- cubic diamond (C), native C interstitial (C_i), charge -1, D2 but nearly D2d symmetry, atom: the defect's C, with 3 C as neighbours: r2SCAN on-site force constant along the stiffest axis (all other atoms fixed) 101.2 eV/Å², self-force constant along the middle principal axis with the rest of the lattice frozen 73.8 eV/Å², self-force constant along the softest principal axis with the rest of the lattice frozen 7.57 eV/Å²
- HfZrO4 in Pc, #7, native O interstitial complexed with a native O interstitial (O_i–O_i), polar orthorhombic phase, Hf and Zr in alternate (001) planes, charge 0, at a 3-fold site of O, C1 symmetry, atom: the other of the defect's two O, with 1 O, 2 Zr and 1 Hf as neighbours: r2SCAN (remark: the structure may be metastable in r2SCAN) on-site force constant along the stiffest axis (all other atoms fixed) 28.7 eV/Å², self-force constant along the middle principal axis with the rest of the lattice frozen 17.2 eV/Å², self-force constant along the softest principal axis with the rest of the lattice frozen 5.25 eV/Å²
- cubic Y2O3, Y-site Si complexed with a native O interstitial (Si_Y–O_i), charge -1, C1 symmetry, atom: the defect's O, with 1 Si, 3 Y and 6 O as neighbours: r2SCAN on-site force constant along the stiffest axis (all other atoms fixed) 38.0 eV/Å², self-force constant along the middle principal axis with the rest of the lattice frozen 14.4 eV/Å², self-force constant along the softest principal axis with the rest of the lattice frozen 12.6 eV/Å²
- wurtzite GaN in P63mc, Na on Ga's site, charge +1, C3v symmetry, atom: the defect's Na, with 4 N as neighbours: r2SCAN (remark: the ground state's spin is unsure) on-site force constant along the stiffest axis (all other atoms fixed) 6.70 eV/Å², self-force constant along the middle principal axis with the rest of the lattice frozen 6.54 eV/Å², self-force constant along the softest principal axis with the rest of the lattice frozen 5.40 eV/Å²
- orthorhombic HfO2 in Pca21, #29, O-site C (C_O), charge +2, at a 4-fold site of O, C1 symmetry, atom: the defect's C, with 2 O and 3 Hf as neighbours: r2SCAN on-site force constant along the stiffest axis (all other atoms fixed) 26.6 eV/Å², self-force constant along the middle principal axis with the rest of the lattice frozen 22.0 eV/Å², self-force constant along the softest principal axis with the rest of the lattice frozen 10.6 eV/Å²
- cubic In2O3, In-site Mg complexed with O-site N (Mg_In–N_O), charge +2, C1 symmetry, atom: the defect's Mg, with 5 O and 1 N as neighbours: r2SCAN on-site force constant along the stiffest axis (all other atoms fixed) 14.8 eV/Å², self-force constant along the middle principal axis with the rest of the lattice frozen 10.1 eV/Å², self-force constant along the softest principal axis with the rest of the lattice frozen 9.58 eV/Å²
- beta-Ga2O3, O-site Cl (Cl_O), charge +1, at a 3-fold site of O, Cs symmetry, atom: the defect's Cl, with 3 Ga and 2 O as neighbours: r2SCAN on-site force constant along the stiffest axis (all other atoms fixed) 15.2 eV/Å², self-force constant along the middle principal axis with the rest of the lattice frozen 8.69 eV/Å², self-force constant along the softest principal axis with the rest of the lattice frozen 7.23 eV/Å²
- sapphire (Al2O3), Al-site C complexed with Al-site Si (C_Al–Si_Al), charge -1, C1 symmetry, atom: the defect's Si, with 3 O and 1 C as neighbours: r2SCAN on-site force constant along the stiffest axis (all other atoms fixed) 58.3 eV/Å², self-force constant along the middle principal axis with the rest of the lattice frozen 52.6 eV/Å², self-force constant along the softest principal axis with the rest of the lattice frozen 33.2 eV/Å²
- c-BN, N-site C complexed with B-site Mg (C_N–Mg_B), charge -1, C3v symmetry, atom: the defect's C, with 3 B and 1 Mg as neighbours: r2SCAN on-site force constant along the stiffest axis (all other atoms fixed) 44.5 eV/Å², self-force constant along the middle principal axis with the rest of the lattice frozen 43.5 eV/Å², self-force constant along the softest principal axis with the rest of the lattice frozen 39.2 eV/Å²
- cubic Sc2O3 in Ia-3, #206, O-site N (N_O), charge -1, C1 symmetry, atom: the defect's N, with 4 Sc as neighbours: r2SCAN on-site force constant along the stiffest axis (all other atoms fixed) 22.4 eV/Å², self-force constant along the middle principal axis with the rest of the lattice frozen 14.1 eV/Å², self-force constant along the softest principal axis with the rest of the lattice frozen 13.3 eV/Å²
- w-AlN, native N interstitial complexed with a native N interstitial (N_i–N_i), charge +1, C1 symmetry, atom: one of the defect's two N, with 2 N and 2 Al as neighbours: r2SCAN on-site force constant along the stiffest axis (all other atoms fixed) 59.5 eV/Å², self-force constant along the middle principal axis with the rest of the lattice frozen 41.5 eV/Å², self-force constant along the softest principal axis with the rest of the lattice frozen 5.55 eV/Å²
- diamond-cubic Ge in Fd-3m, #227, C-vacancy complex (C_Ge–Va_Ge), at the measured lattice, charge -3, C3v symmetry, atom: the defect's C, with 3 Ge as neighbours: r2SCAN (remark: a nearby empty level may soften the modes too much) on-site force constant along the stiffest axis (all other atoms fixed) 16.6 eV/Å², self-force constant along the middle principal axis with the rest of the lattice frozen 16.5 eV/Å², self-force constant along the softest principal axis with the rest of the lattice frozen 3.21 eV/Å²